First-principles data

formula & case & theory & remark & electric quadrupole coupling constant C_Q of the ²H nucleus [MHz] & EFG asymmetry parameter η \\
\hline
amorphous InGaZnO₄ cooled from the melt at 270 K/ps & H atom (neighbours Ga at 1.70 Å (which has 3 O), Zn at 1.76 Å (3 O); nearest O at 2.59 and 2.73 Å) at an O vacancy holding one H (charge -1; as H on metal; the missing O was bonded to 1 In, 1 Ga and 2 Zn; nearest metals Ga at 1.9 Å, Zn at 2.1 Å, In at 2.3 Å, Ga at 2.4 Å and Zn at 2.5 Å) & HSE06 on r²SCAN geometries & such values missed their lab check, which had only other elements; a learned potential made the glass; metals trap two of the electrons, and in HSE06 such forms are almost never as stable as charge +1 & 0.070 & 0.17 \\